Computed values

| Compound | Case | Functional | Remark | Result |
|---|---|---|---|---|
| cyclo[C(CHCH3)CHCHCHCH]_ads → cyclo[C(CHCH2)CHCHCHCH]_ads + H_ads at the rhodium (211) surface | - | r2SCAN+rVV10//rev-vdW-DF2 | not checked against measurements; the slab's lower magnetic state isn't used | reaction energy for separately adsorbed reactants and products -0.42 eV |
| clean m-HfO2(001) | surface Hf atom (bonded to 5 O, and to O of the adsorbate; 0.8 Å below the adsorbate-free surface's top heavy atom) beside intact adsorbed MeOH, coverage 0.95 × 10¹⁴ cm⁻² | HSE06 ΔSCF on r2SCAN+rVV10 geometries | its lab check passed, but had no case like this; the surface is metastable, as it has a lower form; at best metastable, as a reacted form is lower; less sure for a transition metal in a compound | ΔBE(Hf 4f7/2) vs. the substrate peak 0.13 eV |
| neutral Fe atom interacting with a neutral Ag atom in vacuum | pair energy minus the sum of the isolated-atom energies, lowest state found | scalar-relativistic CCSD(T) | not checked against measurements | V(r = 0.7 Å) 569.6 eV; V(r = 0.8 Å) 332.6 eV; V(r = 0.9 Å) 203.8 eV; V(r = 1 Å) 129.2 eV; V(r = 1.1 Å) 83.63 eV; V(r = 1.2 Å) 54.28 eV |
| additional tantalum atom in the amorphous Ta50N32O18 matrix | inserted into the largest voids, then relaxed, average over sites | RPBE on r2SCAN geometries | the same calculation in r2SCAN missed its lab check; a learned potential made the glass; single hops understate the barrier to diffusion | activation energy of the lowest-barrier elementary jump 1.22 eV; transition-state solution energy for the easiest hop, relative to bulk tantalum 1.54 eV |